Li4InVO6 in Cm / PBEsol / average distance from Li to its 4 nearest neighbors: 2.009 Å
α-lithium metaborate / PBEsol / average distance from Li to its 4 nearest neighbors: 1.961 Å
LiNbO3 in C2/c / r2SCAN / average distance from Li to its 4 nearest neighbors: 2.063 Å
La3Li3Si4 in Amm2, orthorhombic / PBEsol / average distance from Li to its 4 nearest neighbors: 2.740 Å